DFT results

At the optB86b-vdW level, monoclinic Pb$_{6}$SSe$_{2}$Te$_{3}$ (C2) shows a calculated minimum direct energy gap of 0.563 eV.